Computed values

SiH3SiH2 adsorbed on Ru(0001) with an O precoverage of 11.8 nm⁻², in-plane cell area 1.02 nm² by rev-vdW-DF2 => net charge of the adsorbed species by Bader analysis 0.37 e, ΔWF on adsorption -0.63 eV, maximum harmonic vibrational wavenumber of the adsorbate 2192 cm⁻¹
CH3OH adsorbed on Mo(110) with an F precoverage of 7.1 nm⁻², in-plane cell area 1.12 nm² by rev-vdW-DF2 => net charge of the adsorbed species by Bader analysis 0.10 e, ΔWF on adsorption -0.87 eV, maximum harmonic vibrational wavenumber of the adsorbate 3160 cm⁻¹
EtSH adsorbed on α-cristobalite SiO2(101) with 2.4 OSiMe3 and 2.4 OH per nm², adsorbed as the whole molecule, 0.61 per square nanometre by r2SCAN+rVV10 (remark: one of several forms of this termination) => net charge of the adsorbed species by Bader partitioning 0.04 e, vacuum level shift upon adsorption -0.24 eV
P2 adsorbed on the Rh(211) surface by rev-vdW-DF2 (remark: a pose with a barely broken bond is lower; some starts fell apart, so it may be short-lived) => net charge of the adsorbed species by Bader analysis 0.20 e, work function change upon adsorption at one adsorbate per 1.07 nm² 0.00 eV, maximum harmonic vibrational wavenumber of the adsorbate 338 cm⁻¹